Computed values

Within DFT (PBEsol), a neutral O vacancy (site 2 of 2) in MgSb2O6 (space group P42/mnm) (36-atom cell, from the pure elements) is found to have an energy of formation of 3.73 eV.
Within DFT (PBE), a neutral Ni vacancy in TiNi2Al3 (space group P-3m1) (24-atom cell, from the pure elements) is found to have an energy of formation of 1.47 eV.
Within optB86b-vdW, neutral nitrogen at an interstitial site in Au₅CuSn₆ (space group R3̄) (24-atom cell, from the pure elements) (remark: doubtful: it includes the strain energy of another functional's geometry) is found to have an energy of formation of 1.68 eV.
Within DFT (PBE), a neutral magnesium antisite on the platinum site in LiMg₂Pt (space group R3̄m) (under +2% of biaxial strain in the (111) plane, 32-atom cell, from the pure elements) is found to have an energy of formation of 2.70 eV.
A neutral In vacancy (site 3 of 4) in In2GaN3 (space group P3m1) (36-atom cell, from the pure elements) was studied in DFT (PBE) (remark: doubtful), where its energy of formation equals 5.94 eV.
A neutral phosphorus antisite on the antimony site in In₃NPSb (space group P3m1) (24-atom cell, from the pure elements) was studied in SCAN (remark: doubtful: it includes the strain energy of another functional's geometry), where its energy of formation equals -0.71 eV.
Within DFT (PBEsol), a neutral vacancy on the lithium sublattice (site 1 of 4) in Li₄SiO₄ (space group P1̄) (54-atom cell, from the pure elements) (remark: doubtful: it includes the strain energy of another functional's geometry) is found to have an energy of formation of 4.91 eV.
Within DFT-LDA, a neutral vacancy on the lithium sublattice in LiCoAs (space group P4/nmm) (24-atom cell, from the pure elements) (remark: doubtful: it includes the strain energy of another functional's geometry) is found to have an energy of formation of 1.49 eV.
A neutral C vacancy in TiHfCN (space group R3m) (64-atom cell, from the pure elements) was studied in PET-OMAD-S (machine-learned potential), where its energy of formation equals 1.82 eV.
Within DFT (PBE), a neutral N vacancy (site 5 of 8) in Ge3Si3N8 (space group Pm) (28-atom cell, from the pure elements) (remark: doubtful: it includes the strain energy of another functional's geometry) is found to have an energy of formation of 5.30 eV.
Within MACE-MPA-0 (machine-learned potential), a neutral vacancy on the aluminum sublattice (site 2 of 3) in GaAl₅P₂As₄ (space group Cm) (36-atom cell, from the pure elements) is found to have an energy of formation of 3.35 eV.
Within r2SCAN+rVV10, a neutral vacancy on the selenium sublattice (site 1 of 5) in ordered Mg₀.₈Cd₀.₂Se (space group Cm) (30-atom cell, from the pure elements) (remark: doubtful: it includes the strain energy of another functional's geometry) is found to have an energy of formation of 3.93 eV.
A neutral vacancy on the nitrogen sublattice in 2H-AlN (36-atom cell, Al-rich) was studied in r2SCAN meta-GGA (remark: doubtful: it includes the strain energy of another functional's geometry), where its energy of formation equals 3.51 eV.
Within DFT (PBEsol), a neutral O vacancy (next to 1 Ge and 2 Mg) in Mg2SiGeO6 (space group Cm) (30-atom cell, from the pure elements) (remark: doubtful: it includes the strain energy of another functional's geometry) is found to have an energy of formation of 3.83 eV.
A neutral Hf vacancy in HfTa2Si6 (space group C222) (36-atom cell, from the pure elements) was studied in r2SCAN meta-GGA, where its energy of formation equals 4.09 eV.
Within DFT (PBE), a neutral phosphorus antisite on the arsenic site in ordered In₀.₂₅Ga₀.₇₅P₀.₇₅As₀.₂₅ (space group P3m1) (32-atom cell, from the pure elements) is found to have an energy of formation of -0.14 eV.
A neutral vacancy on the aluminum sublattice (6-fold site) in θ-Al₂O₃ (30-atom cell, O-rich) was studied in PBE+D3(BJ) (remark: doubtful: it includes the strain energy of another functional's geometry), where its energy of formation equals 4.89 eV.
A neutral mercury antisite on the cadmium site in ordered Cd₀.₅Hg₀.₅Se (space group P3m1) (36-atom cell, from the pure elements) was studied in PET-OMat-S (machine-learned potential), where its energy of formation equals 0.87 eV.
Within MACE-MPA-0 (machine-learned potential), a neutral vacancy on the carbon sublattice (next to 4 Si) in ordered Sn₀.₅Si₄.₅C (space group Cm) (36-atom cell, from the pure elements) is found to have an energy of formation of 0.33 eV.
A neutral Si vacancy (site 7 of 9) in Si9Ge3N16 (space group P1) (28-atom cell, from the pure elements) was studied in revPBE+D3(BJ) (remark: doubtful: it includes the strain energy of another functional's geometry), where its energy of formation equals 11.74 eV.
Within MACE-MPA-0 (machine-learned potential), a neutral cobalt antisite on the nickel site in IrCo₂NiAl₄ (space group Pmm2) (32-atom cell, from the pure elements) is found to have an energy of formation of 0.15 eV.
Within AM05, neutral boron at an interstitial site in rutile RhO₂ (24-atom cell, O-rich) (remark: doubtful: it includes the strain energy of another functional's geometry) is found to have an energy of formation of -2.42 eV.
A neutral Ir vacancy in B2 IrAl (space group Pm-3m) (32-atom cell, Al-rich) was studied in LAK (remark: doubtful: it includes the strain energy of another functional's geometry), where its energy of formation equals -0.85 eV.
Within DFT (PBE), a neutral vacancy on the chlorine sublattice in CsRbFCl (space group P4mm) (32-atom cell, from the pure elements) is found to have an energy of formation of 4.35 eV.